| compound | symmetry | case | functional | remark | result |
|---|---|---|---|---|---|
| TiSi2 | #180 | 1/3[2-1-10](01-10) slip, d = 0.66 Å between the atomic planes on either side of the cut | r2SCAN meta-GGA | - | slip vector length 4.706 Å |
| ionization of [InCl3(H2O)3] in water to its conjugate base [InCl3(OH)(H2O)2]⁻ and H⁺ | - | - | PBE0-D3(BJ)/SMD//B3LYP-D4 with no outer waters and a literature proton hydration energy | the same calculation in ωB97M-V/SMD missed its lab check; the method's mean absolute error on like measurements is 4.1 log units | pKa at 25 °C 7.7 |
| CoSi2 | #225 | randomly distributed substitutional B on Si sites, concentration 9% on the silicon sublattice, 5.8 per 100 sites overall | DFT (PBEsol) | many defects may have changed form on relaxing | typical distance from B to the nearest B 3.43 Å; typical distance from B to the nearest Co 2.05 Å; typical distance from B to the nearest Si 2.24 Å; typical distance from Co to the nearest Co 3.51 Å; typical distance from Co to the nearest Si 2.25 Å; typical distance from Si to the nearest Si 2.53 Å |
| solid Zr(C8H13O3)4 (C8H13O3 has SMILES CC([O-])=CC(=O)OC(C)(C)C) | - | molecular crystal, sp. gr. I41/a, Z(primitive) = 2 | rev-vdW-DF2 | this method missed its lab check on differences between like compounds; this functional's sublimation energies depend on the pseudopotentials | static sublimation energy (no vibrations) 198.4 kJ/mol; sublimation enthalpy at 298 K 194.2 kJ/mol; energy to separate the crystal into unrelaxed molecules 203.1 kJ/mol; energy change of a free molecule on relaxing from its shape in the crystal -4.6 kJ/mol |
| clean In2O3(111) slab with the bixbyite structure | - | ligand transfer O* + BF3 → O-BF2* + F*, which hands F to a top In atom (originally bonded to 5 O), in-plane supercell area: 1.78 nm2 | ωB97M-V//r²SCAN+rVV10 | not checked against measurements | adsorption energy before reaction (negative if bound) -2.00 eV |
| hcp Ru | P63/mmc | Al on Ru's site next to a vacancy of Ru, in the lowest form on its migration path | DFT (PBEsol) | a rival form or path lies close; this method missed its lab check | lowest principal value of the elastic dipole (positive if it expands the crystal) -8.3 eV; middle principal value of the elastic dipole (positive if it expands the crystal) -8.1 eV; highest principal value of the elastic dipole (positive if it expands the crystal) -4.0 eV |
| ZrCo3B2 | R-3m | r2SCAN structure | r²SCAN+SOC + Boltzmann transport with a constant mean free path | not checked against measurements | transverse orbital magnetoresistance Δρ/ρ (averaged over three axes, with field times mean free path at 100 T nm) 1.3 %; transverse orbital magnetoresistance Δρ/ρ (averaged over three axes, with field times mean free path at 1000 T nm) 31 %; longitudinal orbital magnetoresistance Δρ/ρ (averaged over three axes, with field times mean free path at 100 T nm) 0.57 %; longitudinal orbital magnetoresistance Δρ/ρ (averaged over three axes, with field times mean free path at 1000 T nm) 11 % |
| zinc-blende Ge0.5Si0.5 | - | Au_Si | DD-RSH-CAM | - | zero phonon line (hole capture at charge -1) 0.61 eV |
| polar orthorhombic Hf0.5Zr0.5O2 (space group 29) with cation-site Y at 12.5% and compensating O vacancies on 3.12% of the O sublattice | - | (111) layer biaxially strained by -2%, one Hf14Zr14Y4O62 quasirandom cell, no configurational averaging | HSE06 on r²SCAN+rVV10 geometries | not checked against measurements | theoretical band gap (counting any defect levels) 5.37 eV |
| ZnO | - | Co_Zn, charge +1, spin 2, about Cs symmetry, nucleus: O with 1 Co at 1.86 Å and 3 Zn at 2.02 to 2.06 Å, 1.86 Å from the atom with the most spin | DD-PBE0 on HSE06 geometries | - | isotropic ¹⁷O hyperfine coupling a -14.3 MHz; axial ¹⁷O hyperfine coupling b (A∥ = a + 2b) -3.52 MHz; quadrupole coupling eQVzz/h of ¹⁷O -1.09 MHz; net spin on the atom (in its Voronoi cell) 0.203 electrons |
| Ca,Ta-codoped polar orthorhombic ZrO2 (Pca2₁) with 3.12% Ca and 6.25% Ta on the cation sites | - | 0 GPa, Zr29Ta2CaO64 quasirandom supercell, single configuration, single domain, 1-axis on the long axis, 3-axis on the polarization vector as defined from cubic fluorite | HSE06 hybrid DFT | not checked against measurements | piezoelectric constant d33 -1.5 pm/V; piezoelectric constant d31 -5.1 pm/V; piezoelectric constant d32 -2.4 pm/V; piezoelectric constant d15 -4.0 pm/V; piezoelectric constant d24 7.7 pm/V; piezoelectric constant d33,f of a clamped film (along c) -3.58 pm/V |
| amorphous multicomponent oxide with In, Ga and Zn cations in a mole ratio of 2:1:1 | - | O atom (bonded to 2 In and 1 Ga at 1.81 to 2.16 Å), pristine, quenched model 6 | r²SCAN with semicore states | such values missed their lab check; a learned potential made the glass | quadrupole coupling C_Q of ¹⁷O 2.99 MHz |
| a-Al2O3 (7.2 OH/nm²) | - | C atom (bonded to 4 C) of intact adsorbed tBuCOOH, adsorption density 0.90 nm⁻² | PBEsol ΔSCF on r²SCAN+rVV10 geometries | not checked against measurements; one small patch, and a learned potential made the glass; the surface is metastable, as it has a lower form | core-level C 1s binding-energy shift (relative to C bonded to 4 C in gaseous tBuCOOH) -0.08 eV |
| amorphous In-Ga-Zn oxide (In:Ga:Zn = 5:1:3) | - | Ga atom (bonded to 4 O; 3.30 Å from the defect) at interstitial H (charge -1; as a hydroxyl; nearest metals Zn at 2.4 Å, In at 2.5 Å, In at 2.6 Å, In at 2.9 Å and In at 3.1 Å) | r2SCAN meta-GGA | such values missed their lab check; a learned potential made the glass; it may ionize in a larger cell; metals trap two of the electrons, and in HSE06 such forms are almost never as stable as charge +1; includes a lasting rearrangement of the glass; the sign means little, as η is near 1 | quadrupole coupling C_Q of ⁷¹Ga 15.3 MHz; field-gradient asymmetry η 0.92 |
| β-Si3N4(0001) with surface group densities of 6.0 nm⁻² for OH and 6.0 nm⁻² for NH | - | etch step (*N)SiF3 + HF(g) → *NH + SiF4(g) (HF breaking the last Si-N back bond; once the site has reacted with 2 HF), lateral cell size: 1.50 nm² | transition-state theory on HSE06-D3(BJ)//r²SCAN+rVV10 with a CCSD(T) cluster correction | r2SCAN+rVV10 missed its lab check on barriers; a higher saddle may lie on the way; the reference surface relaxed to a lower form; the surface is metastable, as it has a lower form | log10 of the rate of crossing the barrier in s⁻¹ (from the gas at 1 Torr, per free site, 25 °C) -8.5; log10 of the rate of crossing the barrier in s⁻¹ (from the gas at 1 Torr, per free site, 250 °C) -4.1; log10 of the rate of crossing the barrier in s⁻¹ (from the gas at 1 Torr, per free site, 600 °C) -1.7; log10 of the rate constant of crossing the barrier in s⁻¹ (from the adsorbed state, 25 °C) -7.9; log10 of the rate constant of crossing the barrier in s⁻¹ (from the adsorbed state, 250 °C) 0.6; log10 of the rate constant of crossing the barrier in s⁻¹ (from the adsorbed state, 600 °C) 5.0 |
| cubic Sc2O3 | - | V_Sc, lowest-energy configuration for each charge state | DD-r²SCAN | its two charges lie on unlike sites or axes; not checked against measurements | transition level above valence band (0/-3) 2.25 eV; pressure coefficient of the transition level's height above the valence band (0/-3) 13 meV/GPa; pressure coefficient of the transition level's depth below the conduction band (0/-3) -5 meV/GPa |
| gas-phase dissociation Si(allyl)(OMe)3⁺ (rearranged) → Si(OMe)3 + allyl⁺ | - | - | ωB97M-V//ωB97X-D3(BJ) | not checked against measurements | dissociation energy at 0 K 3.27 eV |
| gas-phase reaction MoO2(NEt2)2 → MoO2(NEt2) + NEt2 | - | - | a collision-limit estimate on ωB97M-V//PBE0-D3(BJ) | not checked against measurements | log10 of an upper bound on the high-pressure rate constant in s⁻¹ (200 °C) -14.0; log10 of an upper bound on the high-pressure rate constant in s⁻¹ (300 °C) -8.0; log10 of an upper bound on the high-pressure rate constant in s⁻¹ (400 °C) -3.7 |
| bcc W(100) under a thin melt-quenched SiOCH layer | - | layer of 53 atoms per nm², mean of 2 samples, 161 Å² surface cell | r²SCAN + Boltzmann transport | this method missed its lab check; a learned potential made the layer; the bare face reconstructs in this cell; a lower electronic state was found but not used | diffuseness 1 - p of electron scattering (share of drift momentum lost, 0 if specular) 0.801; added resistivity times thickness per surface of a thick film 15.58 μΩ cm nm |
| MgO | - | H_i–Na_Mg complex, lowest-energy configuration for each charge state | HSE06 hybrid DFT | not checked against measurements | relaxation volume (charge 0) 8.2 Å³; slope of the formation energy with tensile biaxial strain in the (001) plane (charge 0, minimum over orientations) -126 meV/%; slope of the formation energy with tensile biaxial strain in the (001) plane (charge 0, maximum over orientations) -112 meV/%; slope of the formation energy with tensile strain under uniaxial stress along [110] (charge 0, minimum over orientations) -73 meV/%; slope of the formation energy with tensile strain under uniaxial stress along [110] (charge 0, maximum over orientations) -33 meV/% |
| CH3O-covered Al-terminated Al3Ti(110) | - | periodic surface cell of 1.4 square nanometres | r²SCAN+rVV10//rev-vdW-DF2 | not checked against measurements; the surface itself rearranges; at best metastable in rev-vdW-DF2 | mean formation energy per adsorbate (10.7 per nm², against CH4(g), H2O(g) and H2(g)) -0.08 eV |
| Cu2TlS2 | #139 | relaxed using the r2SCAN functional | PBEsol + Boltzmann transport with a constant mean free path | not checked against measurements | transverse orbital magnetoresistance Δρ/ρ (averaged over three axes, with field times mean free path at 100 T nm) 0.99 %; transverse orbital magnetoresistance Δρ/ρ (averaged over three axes, with field times mean free path at 1000 T nm) 38 %; longitudinal orbital magnetoresistance Δρ/ρ (averaged over three axes, with field times mean free path at 100 T nm) 0.47 %; longitudinal orbital magnetoresistance Δρ/ρ (averaged over three axes, with field times mean free path at 1000 T nm) 16 % |
| SiO2/4H-SiC structure (polar faces) after nitridation | - | C atom (bonded to 1 H at 1.09 Å and 3 Si at 2.00 to 2.02 Å; 3.0 Å from the defect's centre; 0.5 Å into the amorphous SiO2 from the interface at the Si face (0001) of 4H-SiC) at an O vacancy (charge 0; 2.0 Å into the amorphous SiO2 from the interface at the Si face (0001) of 4H-SiC) in a stack | HSE06 ΔSCF | atoms' shifts narrowly missed their lab check; one small model of the interface | core-level C 1s binding-energy shift (relative to the same atom without the defect) 0.14 eV |
| gas-phase reaction Fe(CO)4(py) → Fe(CO)3(py) + CO | - | py: pyridine | PBE0-D3(BJ) | this method missed its lab check; a ground state's spin is unsure | bond dissociation enthalpy at 298 K 113.9 kJ/mol; reaction entropy at 298 K and 1 bar 195 J/(mol K) |
| monoclinic HfO2 | P21/c | Al on Hf's site next to N on O's site, charge +3, spin 1/2, on the O site with 3 Hf at a mean 2.08 Å, about C1 symmetry, nucleus: Hf with 7 O at 2.05 to 2.29 Å, 3.21 Å from the atom with the most spin | DD-PBE0 on HSE06 geometries | the isotropic part lacks core polarization | isotropic ¹⁷⁷Hf hyperfine coupling a 27.8 MHz; axial ¹⁷⁷Hf hyperfine coupling b (A∥ = a + 2b) 3.00 MHz |
| otherwise clean GaN(11-20) surface | - | reaction CH3* + H* → CH4(g) (recombinative desorption) at two bonded surface atoms (Ga-CH3 and N-H), 1.14 nm² simulation cell | transition-state theory on HSE06-D3(BJ)//r²SCAN+rVV10 | r2SCAN+rVV10 missed its lab check on barriers | log10 of the rate constant of crossing the barrier in s⁻¹ (700 °C) 2.5; log10 of the rate constant of crossing the barrier in s⁻¹ (900 °C) 4.3; log10 of the rate constant of crossing the barrier in s⁻¹ (1100 °C) 5.6 |
| the reaction SiClF* → SiF* + Cl* on Ru/Si-terminated CsCl-type RuSi(110) | - | - | optB88-vdW//rev-vdW-DF2 | the same calculation in rev-vdW-DF2 missed its lab check | activation barrier from the adsorbed reactant 0.64 eV |
| gaseous FeCl(CO)3 | - | name: tricarbonylchloroiron | ωB97X-D3(BJ) | a ground state's spin is unsure | zero-point energy 0.718 eV; lowest harmonic wavenumber 51 cm-1; highest harmonic wavenumber 2246 cm-1 |
| Ti(CH3)(NH3)Cp2 adsorbed on N/Ti-terminated TiN(100) | - | - | rev-vdW-DF2 | - | longest Ti-C bond length within the adsorbate 2.44 Å; longest C-C bond length within the adsorbate 1.43 Å; Ti-N bond length within the adsorbate 2.27 Å |
| the reaction RhCp(CO)2* → Rh(cyclo[CCHCHCHCH])(CO)2* + H* on Rh(111) precovered with 5.7 CO per nm² | - | 1.57 nm² cell | optB88-vdW//rev-vdW-DF2 | this method puts whole depositions too far uphill | reaction energy (each species adsorbed separately) -0.34 eV |
| aqueous oxidation of the Ge-H bond of GeH(GeH3)2-H (a cluster model of germanium) by H2O2 with HF | - | 3 extra waters included explicitly, relative to the preassociated etchant at 1 M, single-step oxidation path | ωB97M-V/C-PCM//B3LYP-D4 | this method missed its lab check; B3LYP-D4 and ωB97M-V disagree, so the saddle may be misplaced; probably too high, as this functional overestimates saddles with a long O-O bond; ωB97M-V's barriers for Ge and SiGe are far above those from measured etch rates | Gibbs energy barrier at 25 °C (largest rise from the reactants or any minimum reached first) 163.3 kJ/mol; log10 of the Eyring rate per bond in s⁻¹ (25 °C, 1 mol/L of preassociated etchant) -15.8 |
| single Ir adatom on Mo(110) with both in-plane lattice constants reduced by 3% | - | - | RPBE | not checked against measurements | hopping diffusion barrier in the easiest direction 0.766 eV |